First-principles data

r²SCAN run on amorphous gallium-zinc oxide (5:1 Ga:Zn), H atom (neighbours Ga at 1.59 Å (which has 4 O); nearest O at 2.53 and 2.57 Å) at an O vacancy holding one H (charge 0; as H on metal; the missing O was bonded to 3 Ga; nearest metals Ga at 1.6 Å, Ga at 1.7 Å, Ga at 1.9 Å, Zn at 3.2 Å and Ga at 3.3 Å) (remark: not checked against measurements; a learned potential made the glass; this form is never the stable one in HSE06) finished: isotropic ¹H hyperfine coupling = 17.5 MHz, principal ¹H hyperfine value (smallest in size) = 15.4 MHz, principal ¹H hyperfine value (middle in size) = 15.4 MHz, principal ¹H hyperfine value (largest in size) = 21.7 MHz
r²SCAN run on low-density non-crystalline InGaZnO4 (mass density 5.53 g/cm³), H atom (neighbours Zn at 1.73 Å (which has 4 O), Zn at 1.76 Å (3 O); nearest O at 2.38 and 2.59 Å) at interstitial H (charge 0; as H on metal; nearest metals Zn at 1.7 Å, Zn at 1.8 Å, Ga at 2.6 Å, Ga at 3.3 Å and Zn at 3.3 Å) (remark: a learned potential made the glass; this form is never the stable one in HSE06) finished: isotropic ¹H hyperfine coupling = 603 MHz, principal ¹H hyperfine value (smallest in size) = 601 MHz, principal ¹H hyperfine value (middle in size) = 603 MHz, principal ¹H hyperfine value (largest in size) = 604 MHz